Calculated properties

Within rev-vdW-DF2, CH2CHCH adsorbed on Ni-terminated δ-Ni2Si(100) (axes b < a < c) precovered with 15.3 Si per nm² (1.05 nm² cell) (remark: the surface itself rearranges) is found to have a minimum bond length from adsorbed-species carbon to surface silicon of 1.91 Å, a maximum C–H bond distance in the adsorbate of 1.11 Å and a d_max(C-C) within the adsorbate of 1.56 Å.
a shorted capacitor of polar (Pca21) Hf0.5Zr0.5O2 (111) between Pt(111) electrodes (6 cation planes thick, ordered alloy, fcc Pt strained to fit the film, abrupt single-domain model, polarization counted from cubic fluorite, with 1/2 N added for each outermost cation at its top interface, polarized toward the top interface) was studied in r2SCAN+rVV10 (remark: not checked against measurements), where its mean bulk cation–anion polar displacement along the out-of-plane direction equals 0.17 Å.
A C-for-As substitution adjacent to an O-for-As substitution (C_{As}–O_{As}) in aluminum arsenide AlAs (charge 0) was studied in r²SCAN (remark: such values missed their lab check, which had only other elements; one k-point can split like atoms by about 0.3 eV), where its initial-state Al 2p core-level shift ΔEB with respect to the perfect crystal for the atom at 1.9 Å from the defect centre equals 0.40 eV, its initial-state EB(defective) − EB(pristine) for Al 2p, averaged over 2 atoms 2.8 Å from the defect center equals 0.74 eV, its initial-state EB(defective) − EB(pristine) for Al 2p, averaged over 2 atoms 2.9 Å from the defect center equals -0.05 eV, its initial-state Al 2p core-level shift ΔEB with respect to the perfect crystal for the atom at 3.8 Å from the defect centre equals 0.78 eV, its initial-state Al 2p core-level shift ΔEB with respect to the perfect crystal for the atom at 4.0 Å from the defect centre equals -0.15 eV and its initial-state Al 2p core-level shift ΔEB with respect to the perfect crystal for the atom at 4.2 Å from the defect centre equals -0.09 eV.
the fluorinated (111) facet of bixbyite-structured Y2O3 carrying 3.1 bridging fluorine atoms per square nanometer, after taking up 3.1 HF per square nanometer (1.94 nm² cell) was studied in r2SCAN+rVV10 (remark: a rebuilt layer, which a real surface needn't reach; from a provisional projection), where its mean H-O ICOHP for added hydrogen bonded to 1 O equals -9.39 eV and its ICOBI_avg (H–O) for added H with 1 H–O bonds equals 0.83.
the encounter complex in the gas-phase protolytic reaction of IrF6 with CH3SH yielding Ir(CH3S)F5 and HF (quartet) was studied in ωB97X-D3(BJ), where its H–F distance (bond formed in the reaction) equals 1.59 Å and its hydrogen-fluorine bond order from Mayer analysis for the bond that the reaction forms equals 0.10.
Within r2SCAN-D4/SMD//B3LYP-D4, the wet-etch step in which aqueous NH2O⁻ cleaves GeH3-H at the Ge-H bond (3 further explicit waters, etchant at 1 mol/L, direct path with no adduct) (remark: this method missed its lab check; a lower path may exist; ωB97M-V's barriers for Ge and SiGe are far above those from measured etch rates) is found to have a largest free energy barrier at 25 °C measured from the reactants or any preceding minimum of 122.6 kJ/mol and a base-10 logarithm of the per-bond Eyring rate in s⁻¹ at 25 °C and an etchant concentration of 1 mol L⁻¹ of -8.7.
tetragonal (P42/nmc) Hf0.5Zr0.5O2 with Sr on 3.12% of the cation sites and W on 3.12% of the cation sites (stress-free, one quasi-random Hf15Zr15SrWO64 cell) was studied in r2SCAN+rVV10, where its mean atomic charge of Sr from Bader analysis equals 1.59 e, its mean atomic charge of Hf from Bader analysis equals 2.74 e, its mean atomic charge of Zr from Bader analysis equals 2.70 e, its mean atomic charge of W from Bader analysis equals 3.08 e and its mean atomic charge of O from Bader analysis equals -1.35 e.
HfS2(P-3m1):Ta_Hf 11.1%, 1.7×10²¹ cm⁻³ (bulk layered crystal, periodic array of neutral dopants, at the undoped r2SCAN+rVV10 lattice, no spin-orbit coupling) was studied in r2SCAN on r2SCAN+rVV10 geometries (remark: not checked against measurements), where its EV(doped) − EV(undoped) with the host cores aligned equals -0.033 eV, its valence-band-edge spectral weight after doping equals 99 %, its proportion of the VBM wavefunction residing on Ta equals 0.1 %, its Ev(minority spin) − Ev(majority spin) equals 0.010 eV, its dopant-induced CB edge shift (host-core reference) equals -0.223 eV and its unfolded spectral weight of the conduction band minimum equals 76 %.
Within DD-r2SCAN, a Li-for-Ga substitution adjacent to a Ti-for-Ga substitution (Li_{Ga}–Ti_{Ga}) in monoclinic Ga2O3 (in its lowest form at each charge) (remark: the supercell may bias an open shell's anisotropy; not checked against measurements) is found to have a lowest eigenvalue of the elastic dipole tensor in charge state +1, with the Fermi level at the VBM (positive for lattice expansion) of 2.7 eV, a second-largest principal value of the elastic dipole tensor Pij at q = +1 with the Fermi level at the valence band edge (positive sign for expansion) of 3.5 eV and a largest elastic dipole eigenvalue at charge +1, Fermi energy at the valence-band maximum (positive if the lattice expands) of 9.4 eV.
interstitial hydrogen close to the interface of a-Al2O3 on 1L MoS2 (2.4 Å into the amorphous Al2O3 from interface 1, bonded to 1 O at charge +1, bonded to 1 H at charge -1, Fermi level at the VBM of monolayer MoS2, against H2 molecules) was studied in HISS (remark: one site in one model; the defect moves or rebonds away from this site; not checked against measurements), where its formation energy, charge state -1 equals 3.69 eV.
Within DFT-LDA, the polar Pca2₁ phase of HfO2 with 12.5 cat.% Al and 6.25 cat.% W (stress-free, one quasi-random Hf26Al4W2O64 cell) is found to have an average clamped static dielectric constant of 23.2, a static dielectric tensor component ε11 at fixed strain, with 1 along the long axis a of 19.2, a low-frequency dielectric constant along [010], clamped cell of 26.2 and a static dielectric constant along the polar c axis at fixed strain of 24.2.
Within r²SCAN, a Be-for-Ga substitution adjacent to a Si-for-In substitution (Be_{Ga}–Si_{In}) in CuAu-I ordered GaInAs2 (In and Ga in alternate (001) planes (the real alloy is mostly random), charge 0, C1 symmetry, atom: the defect's Si, with 4 As as neighbours) is found to have a highest single-atom vibrational wavenumber with all other atoms frozen of 330 1/cm, an Einstein-oscillator wavenumber ν̃_E for one atom vibrating along its second-stiffest axis in an otherwise rigid lattice of 322 1/cm and a single-atom vibrational frequency in the softest direction with all other atoms frozen of 318 1/cm.